With PBEsol on HSE06 geometries, we obtain for Si on C's site next to a vacancy of C in C [Fd-3m] (charge +1, spin 1/2, about C2h symmetry, nucleus: C with 4 C at 1.53 to 1.54 Å, 4.44 Å from the atom with the most spin, mean of 4 alike) an isotropic ¹³C hyperfine coupling a of 2.03 MHz, an axial ¹³C hyperfine coupling b (A∥ = a + 2b) of 0.79 MHz and a net spin on the atom (in its Voronoi cell) of 0.005 electrons.